First-principles data

rhombohedral Co₇LiO₈ (R3̄m) | PET-OMat-S (machine-learned potential) (remark: doubtful; without LO-TO splitting) | top zone-centre optical mode 488 cm⁻¹
tetragonal MoNiSi₂ (P4/mmm) | MACE-MPA-0 (machine-learned potential) | bulk modulus 252 GPa
tetragonal ordered Cd₀.₅Zn₀.₅Te (I4̄2d) | PET-MAD-S 1.6 (machine-learned potential) | ΘD (elastic) 186.1 K
monoclinic AsGdZn (P2₁/m) | PBE+U | volume 21.0 Å³ per atom